Simulation summary

r2SCAN gives rhombohedral LuInS2 (space group R-3m, no. 166) a formation energy per atom of -1.58 eV/atom.
r2SCAN gives La2HfTiO4N2 (space group P21) a formation energy per atom of -3.04 eV/atom.
PBEsol gives SmAuBi2 (space group P4/nmm) a formation energy per atom of -0.60 eV/atom.
r2SCAN gives orthorhombic Ba3Pt (space group Pnma, no. 62) a formation energy per atom of -0.49 eV/atom.
r2SCAN predicts that orthorhombic RuSi2 (space group Cmce, no. 64) has a formation energy per atom of -0.57 eV/atom. In experiments on RuSi2 (phase not stated), the formation enthalpy is -16 kcal/mol (298 K).
r2SCAN gives monoclinic Zn4Si10O23F2 (space group C2, no. 5) a formation energy per atom of -2.76 eV/atom.
r²SCAN+U+rVV10 gives orthorhombic MoOF2 (space group Cmcm, no. 63) a formation energy per atom of -2.39 eV/atom.
r²SCAN+rVV10 gives monoclinic Zn3In8Sn3N14 (space group P21, no. 4) a formation energy per atom of -0.14 eV/atom.
r²SCAN+rVV10 predicts that In7AlSb8 (space group F-43m) has a formation energy per atom of -0.20 eV/atom.
r²SCAN+rVV10 gives monoclinic Ag2CdSnSe3S (space group Cm, no. 8) a formation energy per atom of -0.39 eV/atom.
r²SCAN+U predicts that cubic ZnMo2O4 (space group F-43m, no. 216) (spin-unpolarized) has a formation energy per atom of -1.58 eV/atom.
r2SCAN predicts that MnSi6C5N2 (space group Cmc21) has a formation energy per atom of -0.49 eV/atom.